First-principles data

Formula  Space group  Case  observed  Theory  Remark  Result
rhombohedral ZnScGaZrN4  R3m  -  -  r2SCAN meta-GGA  -  shear modulus G 114 GPa; Young's modulus E 286 GPa
monoclinic Li3MnSiO4(O2)  P21/m  -  -  HSE06 hybrid DFT  -  V/N 10 A^3/atom
monoclinic Bi2CoO5  P21/c  -  -  r²SCAN+U+rVV10  -  theoretical band gap 1.0 eV
CsK2LiGe2Si2  Cmcm  -  -  r2SCAN meta-GGA  -  mass per unit volume 2.77 g/cm^3; energy above the convex hull of competing phases 10 meV atom⁻¹; cohesive energy per atom 2.88 eV/atom
monoclinic Cu3ZrO4  C2/m  -  -  r2SCAN meta-GGA  -  mass per unit volume 5.45 g/cm^3; energy above the convex hull of competing phases 110 meV atom⁻¹; cohesive energy per atom 5.27 eV/atom
monoclinic Zr2S5  P21/m  -  Zr2S5 (phase not stated): density 4.1 g/cm³  r²SCAN+rVV10  -  mass per unit volume 3.71 g/cm^3; energy above the convex hull of competing phases 3 meV atom⁻¹; cohesive energy per atom 5.50 eV/atom
rhombohedral Hf2Ti3Fe6Co2Sn3  R-3m  double counting: fixed, bands: r2scan, kelvin: 600  -  r²SCAN+DMFT at 600 K with a fixed double counting, paramagnetic  -  theoretical paramagnetic-phase band gap from dynamical mean-field theory 0.0 eV; maximum single-axis long-lived local moment of the paramagnetic phase from DMFT 0.44 μB; maximum DMFT instantaneous local moment √⟨m_z²⟩ 1.68 μB
monoclinic CoPd5Si2  P21/m  -  -  r2SCAN meta-GGA  the magnetic order is undecided  magnetic moment 0.2 μB/atom
tetragonal V5GaSb2  I4/mcm  double counting: fixed, bands: pbesol, kelvin: 600  -  PBEsol+DMFT at 600 K with a fixed double counting  -  smaller of the magnetic-ion shares of the valence and conduction band edge states in DMFT, taken as 0 when no gap exists or a wide band sets it 0.00 %
tetragonal Cu7Co17O32  P-4m2  -  -  r²SCAN+U  -  magnetic moment 0.0 μB/atom
tetragonal sodium niobate  I41  -  NaNbO3 (Pbcm): formation enthalpy -1315.9 kJ/mol (298 K)  r2SCAN meta-GGA  -  E_form -2.5 eV/atom
monoclinic CoAlB3O7(OH)  P21/m  -  -  r2SCAN meta-GGA  -  V/N 7 A^3/atom
SrS  P63/mmc  -  SrS (Fm-3m): formation enthalpy -472.4 kJ/mol (298 K)  r2SCAN meta-GGA  -  E_form -2.3 eV/atom
monoclinic Gd2SnO4  P21/c  -  -  r²SCAN+rVV10  -  V/N 16 A^3/atom
VO  Pmmn  start: r²SCAN  -  G0W0 from r²SCAN  -  G₀W₀(r²SCAN) bandgap 2.38 eV; minimum spin-conserving direct band gap (r2SCAN+G0W0) 2.57 eV; exchange splitting of the conduction band minimum from G0W0 on top of r2SCAN 0.00 eV; valence band edge spin splitting (G0W0 on r2SCAN) 0.00 eV
orthorhombic HfFeP  Pnma  -  -  r2SCAN meta-GGA  -  shear modulus G 109 GPa; Young's modulus E 269 GPa
BaFeInO4  Pc  -  -  r²SCAN+U  -  magnetic moment 0.0 μB/atom
Rb2CuPd2S4  Pm  -  -  r²SCAN+rVV10  -  shear modulus G 11 GPa; Young's modulus E 30 GPa
monoclinic YNbF6  P21/m  -  -  r2SCAN meta-GGA  -  magnetic moment 0.0 μB/atom
monoclinic Mg2Fe2Se5  P21/m  -  -  r²SCAN+rVV10  -  mass per unit volume 4.59 g/cm^3; energy above the convex hull of competing phases 76 meV atom⁻¹; cohesive energy per atom 3.79 eV/atom; DOS(E_F) 0.14 per eV per atom
LiTiPtAl  F-43m  (111) surface  -  r2SCAN meta-GGA  may be polar  γ_surf 1.8 J/m2
trigonal LiZn3Sc2S6  P3m1  -  -  r²SCAN+rVV10  -  V/N 19 A^3/atom
triclinic CsAlSn4S10  P-1  -  -  r²SCAN+rVV10  -  incompressibility 34 GPa
hexagonal In2GeS5  P63/mmc  -  -  r²SCAN+rVV10  -  mass per unit volume 4.07 g/cm^3; energy above the convex hull of competing phases 151 meV atom⁻¹; cohesive energy per atom 3.57 eV/atom
hexagonal Sc4B3Bi  P-6m2  -  -  r2SCAN meta-GGA  -  V/N 17 A^3/atom
monoclinic La2ScAlO6  P21/c  -  -  r2SCAN meta-GGA  -  shear modulus G 97 GPa; Young's modulus E 246 GPa
tetragonal AgGeSb2  I-42d  -  -  r2SCAN meta-GGA  -  E_form 0.2 eV/atom
Ca2MnAl3  P63/mmc  (21-30) surface  -  r2SCAN meta-GGA  -  γ_surf 1.0 J/m2
rhombohedral Li2GeIrO6  R3  -  -  r2SCAN meta-GGA  -  shear modulus G 37 GPa; Young's modulus E 98 GPa
monoclinic Ir2OS3  P21/c  -  -  r²SCAN+rVV10  -  V/N 15 A^3/atom
orthorhombic Mg4Te3S  Amm2  -  -  r²SCAN+rVV10  -  V/N 31 A^3/atom
rhombohedral CoRh2  R-3m  -  -  r²SCAN+DMFT at 600 K with a fixed double counting  -  smaller of the magnetic-ion shares of the valence and conduction band edge states in DMFT, taken as 0 when no gap exists or a wide band sets it 0.00 %